PBEsol run on bare Si(100), with buckled dimers (p(2×2)), band of the rock of CH3 bonded to C (mixed with the rock of CH3 bonded to N; rock of CH2 bonded to C and N; the higher in wavenumber of 2 such; one mode per cell) at the reacting site after the step Hf(NEtMe)4 → Hf(NEtMe)3* + NEtMe*, 1.2 nm² cell (remark: not checked against measurements; the product may have lower forms; rough, from few k-points) finished: integrated IR absorption intensity per cell, summed over both in-plane polarisations = 45 km/mol